Simulation summary

| Crystal | Case | Theory | Remark | IAO partial charge on Si in the ground state [e] |
|---|---|---|---|---|
| N-incorporated SiO2 on the polar surfaces of 4H-SiC | Si atom (bonded to 2 O at 1.64 to 1.66 Å, 1 N at 1.80 Å and 1 Si at 2.58 Å; 1.5 Å from the defect's centre; 2.6 Å into the amorphous SiO2 from the interface at the Si face (0001) of 4H-SiC) at an O vacancy (charge 0; 3.9 Å into the amorphous SiO2 from the interface at the Si face (0001) of 4H-SiC) in a stack | HSE06 hybrid DFT | one small model of the interface | 1.23 |